{"formula": "vacuum-separated HfO2 (001) slab containing 6 cation planes and constructed from the non-centrosymmetric orthorhombic structure (space group Pca2_1)", "case": "polar axis c, with 2 × (O added as a peroxide) on each face per 26 Å² cell, faces named by its polarization as cut", "xc": "r2SCAN+rVV10", "remark": "not checked against measurements", "energy of the crystal that it was cut from relative to the bulk monoclinic (P21/c) phase [meV per cation]": 44.8}